Computed values

Ti2Pd2NiCuZn2 in P-4m2 was studied in DFT (PBEsol), where its V/N equals 14 Å³/atom. Zr2TiNb6 in Fmmm was studied in PET-OMat-S (machine-learned potential), where its V/N equals 19 Å³/atom.